First-principles data

rhombohedral Mg18GeSe6S13 (R-3)
functional: r²SCAN+rVV10
magnetic moment per atom: 0.00 Bohr magnetons per atom

orthorhombic LaMgSi (Pnma)
functional: r2SCAN
magnetic moment per atom: 0.00 Bohr magnetons per atom